DFT results

compound  symmetry  method  result
Y4Ir3Ge  Pmm2  r2SCAN, quasi-harmonic to first order  r2SCAN-calculated average linear thermal expansivity at T = 300 K 10.7 ppm/°C; linear thermal expansivity α averaged from 300 K to 1000 K using the r2SCAN meta-GGA 11.2 ppm/°C; mode-averaged Grüneisen parameter at 300 K calculated with the r²SCAN functional 1.75; r2SCAN thermal pressure coefficient at 300 K 3.25 MPa/K
Cr1 F3  R-3c, #167  r2SCAN, quasi-harmonic to first order  r2SCAN-calculated average linear thermal expansivity at T = 300 K 18.1 ppm/°C; mode-averaged Grüneisen parameter at 300 K calculated with the r²SCAN functional 0.63; r2SCAN thermal pressure coefficient at 300 K 1.73 MPa/K
monoclinic wolframite ScNbO4  -  r2SCAN, quasi-harmonic to first order  r2SCAN-calculated average linear thermal expansivity at T = 300 K 4.1 ppm/°C; linear thermal expansivity α averaged from 300 K to 1000 K using the r2SCAN meta-GGA 5.4 ppm/°C; mode-averaged Grüneisen parameter at 300 K calculated with the r²SCAN functional 0.82; r2SCAN thermal pressure coefficient at 300 K 2.19 MPa/K
ZnTi4N3  P63/mmc  r2SCAN, quasi-harmonic to first order  r2SCAN-calculated average linear thermal expansivity at T = 300 K 7.8 ppm/°C; linear thermal expansivity α averaged from 300 K to 1000 K using the r2SCAN meta-GGA 9.17 ppm/°C; mode-averaged Grüneisen parameter at 300 K calculated with the r²SCAN functional 1.56; r2SCAN thermal pressure coefficient at 300 K 4.52 MPa/K
P2 Rh5 Sr1  Immm, #71  r2SCAN, quasi-harmonic to first order  r2SCAN-calculated average linear thermal expansivity at T = 300 K 11.1 ppm/°C; linear thermal expansivity α averaged from 300 K to 1000 K using the r2SCAN meta-GGA 11.6 ppm/°C; mode-averaged Grüneisen parameter at 300 K calculated with the r²SCAN functional 2.16; r2SCAN thermal pressure coefficient at 300 K 5.27 MPa/K
Ba1 Mn2 P2  I4/mmm, #139  r2SCAN, quasi-harmonic to first order  r2SCAN-calculated average linear thermal expansivity at T = 300 K 16.0 ppm/°C; linear thermal expansivity α averaged from 300 K to 1000 K using the r2SCAN meta-GGA 16.6 ppm/°C; mode-averaged Grüneisen parameter at 300 K calculated with the r²SCAN functional 1.44; r2SCAN thermal pressure coefficient at 300 K 2.57 MPa/K
Al2 Sn3 Y2  C2/m, #12  r2SCAN, quasi-harmonic to first order  r2SCAN-calculated average linear thermal expansivity at T = 300 K 11.68 ppm/°C; linear thermal expansivity α averaged from 300 K to 1000 K using the r2SCAN meta-GGA 12.0 ppm/°C; mode-averaged Grüneisen parameter at 300 K calculated with the r²SCAN functional 1.76; r2SCAN thermal pressure coefficient at 300 K 2.76 MPa/K
Ge1 Li4 O4  Cmcm, #63  r2SCAN, quasi-harmonic to first order  r2SCAN-calculated average linear thermal expansivity at T = 300 K 14.5 ppm/°C; linear thermal expansivity α averaged from 300 K to 1000 K using the r2SCAN meta-GGA 18.4 ppm/°C; mode-averaged Grüneisen parameter at 300 K calculated with the r²SCAN functional 1.22; r2SCAN thermal pressure coefficient at 300 K 3.69 MPa/K
Fe5Co2  R-3m  r2SCAN, quasi-harmonic to first order  r2SCAN-calculated average linear thermal expansivity at T = 300 K 9.2 ppm/°C; linear thermal expansivity α averaged from 300 K to 1000 K using the r2SCAN meta-GGA 9.9 ppm/°C; mode-averaged Grüneisen parameter at 300 K calculated with the r²SCAN functional 1.62; r2SCAN thermal pressure coefficient at 300 K 5.27 MPa/K
Cu2 Ge1 Se4 Sr1  Ama2, #40  r2SCAN, quasi-harmonic to first order  r2SCAN-calculated average linear thermal expansivity at T = 300 K 15.7 ppm/°C; mode-averaged Grüneisen parameter at 300 K calculated with the r²SCAN functional 1.28; r2SCAN thermal pressure coefficient at 300 K 2.11 MPa/K; linear thermal expansion coefficient along the a axis at 300 K (r2SCAN) 14.0 ppm/°C; linear thermal expansion coefficient along the b axis at 300 K (r2SCAN) 21.6 ppm/°C; c-axis CTE at 300 K (r2SCAN) 11.4 ppm/°C
FeCo4Al3  Im-3m  r2SCAN, quasi-harmonic to first order  r2SCAN-calculated average linear thermal expansivity at T = 300 K 9.7 ppm/°C; linear thermal expansivity α averaged from 300 K to 1000 K using the r2SCAN meta-GGA 11.1 ppm/°C; mode-averaged Grüneisen parameter at 300 K calculated with the r²SCAN functional 1.73; r2SCAN thermal pressure coefficient at 300 K 5.52 MPa/K
Ir3 Ni7  C2/m, #12  r2SCAN, quasi-harmonic to first order  r2SCAN-calculated average linear thermal expansivity at T = 300 K 9.34 ppm/°C; linear thermal expansivity α averaged from 300 K to 1000 K using the r2SCAN meta-GGA 9.7 ppm/°C; mode-averaged Grüneisen parameter at 300 K calculated with the r²SCAN functional 1.98; r2SCAN thermal pressure coefficient at 300 K 6.69 MPa/K